Computed values

When C12H12CrO6 (space group R3c) is calculated with r2SCAN+SOC, the valence spin splitting is 0.00 meV and the conduction spin splitting is 0.00 meV.
We ran r2SCAN+SOC on ZrNI (space group R-3m) and found that its valence spin splitting is 0.00 meV, its valence spin splitting coefficient α is 0.00 eV Å, its conduction spin splitting is 0.00 meV and its conduction spin splitting coefficient α is 0.00 eV Å.
When Cs5TaS4Br2 (space group Amm2) is calculated with r2SCAN+SOC, the valence spin splitting is 3 meV and the conduction spin splitting is 0.00 meV.
When YZr5Si5O20(PO4) (space group C222) is calculated with r2SCAN+SOC, the valence spin splitting is 0.00 meV and the conduction spin splitting is 0.00 meV.
We ran r2SCAN+SOC on ZrSe2IBr (space group P-1) and found that its valence spin splitting is 0.00 meV, its valence spin splitting coefficient α is 0.00 eV Å, its conduction spin splitting is 0.00 meV and its conduction spin splitting coefficient α is 0.00 eV Å.
When potassium peroxide (space group Cmce) is calculated with r2SCAN+SOC, the valence spin splitting is 0.00 meV, the valence spin splitting coefficient α is 0.00 eV Å, the conduction spin splitting is 0.00 meV and the conduction spin splitting coefficient α is 0.00 eV Å.
When KLiSi2O5 (space group P21) is calculated with r2SCAN+SOC, the valence spin splitting is 2 meV and the conduction spin splitting is 0.00 meV.
We ran r2SCAN+SOC on C17H10N4O5 (space group C2/c) and found that its valence spin splitting is 0.00 meV, its valence spin splitting coefficient α is 0.00 eV Å, its conduction spin splitting is 0.00 meV and its conduction spin splitting coefficient α is 0.00 eV Å.
When LaInS3 (space group Pnma) is calculated with r2SCAN+SOC, the valence spin splitting is 0.00 meV, the valence spin splitting coefficient α is 0.00 eV Å, the conduction spin splitting is 0.00 meV and the conduction spin splitting coefficient α is 0.00 eV Å.
When NaP4N7 (space group C2/c) is calculated with r2SCAN+SOC, the valence spin splitting is 0.00 meV, the valence spin splitting coefficient α is 0.00 eV Å, the conduction spin splitting is 0.00 meV and the conduction spin splitting coefficient α is 0.00 eV Å.
We ran r2SCAN+SOC on spinel zinc indate and found that its valence spin splitting is 0.00 meV, its valence spin splitting coefficient α is 0.00 eV Å, its conduction spin splitting is 0.00 meV and its conduction spin splitting coefficient α is 0.00 eV Å.
We ran r2SCAN+SOC on LiNbO2F2 (space group P21/c) and found that its valence spin splitting is 0.00 meV, its valence spin splitting coefficient α is 0.00 eV Å, its conduction spin splitting is 0.00 meV and its conduction spin splitting coefficient α is 0.00 eV Å.
We ran r2SCAN+SOC on Sr2O(OH)2 (space group P-3m1) and found that its valence spin splitting is 0.00 meV, its valence spin splitting coefficient α is 0.00 eV Å, its conduction spin splitting is 0.00 meV and its conduction spin splitting coefficient α is 0.00 eV Å.
We ran r2SCAN+SOC on Fr2GeCl4 (space group I4/mmm) and found that its valence spin splitting is 0.00 meV, its valence spin splitting coefficient α is 0.00 eV Å, its conduction spin splitting is 0.00 meV and its conduction spin splitting coefficient α is 0.00 eV Å.
We ran r2SCAN+SOC on CuInZrS3 (space group P21/m) and found that its valence spin splitting is 0.00 meV, its valence spin splitting coefficient α is 0.00 eV Å, its conduction spin splitting is 0.00 meV and its conduction spin splitting coefficient α is 0.00 eV Å.
We ran r2SCAN+SOC on Ra3ThS7 (space group Imm2) and found that its valence spin splitting is 1 meV and its conduction spin splitting is 0.00 meV.
When GeIrTe (space group P21) is calculated with r2SCAN+SOC, the valence spin splitting is 260 meV, the conduction spin splitting is 150 meV and the conduction spin splitting coefficient α is 0.93 eV Å.
We ran r2SCAN+SOC on CsYCdS3 (space group Cmcm) and found that its valence spin splitting is 0.00 meV, its valence spin splitting coefficient α is 0.00 eV Å, its conduction spin splitting is 0.00 meV and its conduction spin splitting coefficient α is 0.00 eV Å.
When Al2B12H12 (space group Fm-3) is calculated with r2SCAN+SOC, the valence spin splitting is 0.00 meV, the valence spin splitting coefficient α is 0.00 eV Å, the conduction spin splitting is 0.00 meV and the conduction spin splitting coefficient α is 0.00 eV Å.
We ran r2SCAN+SOC on Na7O2I2Cl (space group I4/mmm) and found that its valence spin splitting is 0.00 meV, its valence spin splitting coefficient α is 0.00 eV Å, its conduction spin splitting is 0.00 meV and its conduction spin splitting coefficient α is 0.00 eV Å.
When C9H5BrO2 (space group P21) is calculated with r2SCAN+SOC, the valence spin splitting is 0.00 meV and the conduction spin splitting is 0.00 meV.
We ran r2SCAN+SOC on C5H13NO (space group P21/c) and found that its valence spin splitting is 0.00 meV, its valence spin splitting coefficient α is 0.00 eV Å, its conduction spin splitting is 0.00 meV and its conduction spin splitting coefficient α is 0.00 eV Å.
When CdGa2I2Br2 (space group C2/m) is calculated with r2SCAN+SOC, the valence spin splitting is 0.00 meV, the valence spin splitting coefficient α is 0.00 eV Å, the conduction spin splitting is 0.00 meV and the conduction spin splitting coefficient α is 0.00 eV Å.
When NaAlTeS (space group Cc) is calculated with r2SCAN+SOC, the valence spin splitting is 130 meV, the valence spin splitting coefficient α is 0.53 eV Å, the conduction spin splitting is 0.00 meV and the conduction spin splitting coefficient α is 0.15 eV Å.
When Sr4V2O4(Se2O5)(SeO3)4 (space group Fdd2) is calculated with r2SCAN+SOC, the valence spin splitting is 0.00 meV and the conduction spin splitting is 8 meV.
We ran r2SCAN+SOC on Rb2Ag2SiS4 (space group C2/c) and found that its valence spin splitting is 0.00 meV, its valence spin splitting coefficient α is 0.00 eV Å, its conduction spin splitting is 0.00 meV and its conduction spin splitting coefficient α is 0.00 eV Å.
When C15H8O7S (space group P-1) is calculated with r2SCAN+SOC, the valence spin splitting is 0.00 meV, the valence spin splitting coefficient α is 0.00 eV Å, the conduction spin splitting is 0.00 meV and the conduction spin splitting coefficient α is 0.00 eV Å.
We ran r2SCAN+SOC on C8H5ClN2O6 (space group P-1) and found that its valence spin splitting is 0.00 meV, its valence spin splitting coefficient α is 0.00 eV Å, its conduction spin splitting is 0.00 meV and its conduction spin splitting coefficient α is 0.00 eV Å.
When IrPTe (space group Pbca) is calculated with r2SCAN+SOC, the valence spin splitting is 0.00 meV, the valence spin splitting coefficient α is 0.00 eV Å, the conduction spin splitting is 0.00 meV and the conduction spin splitting coefficient α is 0.00 eV Å.
We ran r2SCAN+SOC on C28H24O4 (space group P-1) and found that its valence spin splitting is 0.00 meV, its valence spin splitting coefficient α is 0.00 eV Å, its conduction spin splitting is 0.00 meV and its conduction spin splitting coefficient α is 0.00 eV Å.
We ran r2SCAN+SOC on K2HgSiTe4 (space group I-42m) and found that its valence spin splitting is 0.00 meV, its conduction spin splitting is 0.00 meV and its conduction spin splitting coefficient α is 0.19 eV Å.
We ran r2SCAN+SOC on C16H16CaO5S (space group Cmc21) and found that its valence spin splitting is 0.00 meV and its conduction spin splitting is 0.00 meV.